{"compound": "Ca12Ag6In", "space_group": "Im-3", "method": "r²SCAN", "Ag 4d orbital occupancy per atom": 9.9, "band center ε_4d − E_F of occupied Ag states [eV]": -5.11, "In 5s orbital occupancy per atom": 1.7, "band center ε_5s − E_F of occupied In states [eV]": -4.99, "In 5p orbital occupancy per atom": 3.9, "band center ε_5p − E_F of occupied In states [eV]": -1.06}
{"compound": "UO2(OH)2", "space_group": "Pbca", "method": "r2SCAN+rVV10", "H 1s orbital occupancy per atom": 0.3, "occupied H 1s band center relative to the valence band maximum [eV]": -5.22}